| compound | system | method | remark | surface excess energy per unit area relative to the parent crystal, averaged over both sides [J/m²] | total energy relative to the bulk m-phase (P21/c) [meV per cation] | excess energy over the most stable geometry identified for the same slab [meV per cation] |
|---|---|---|---|---|---|---|
| polar o-phase (Pca21) ZrO2 (001) film with 3 layers of metal ions and vacuum on both sides | polar c axis, bare surfaces | r2SCAN+rVV10 | not checked against measurements; includes the effect of the field from its faces' net charge; it may have no barrier to the lower form; only metastable | 2.425 | 1381.4 | 417 |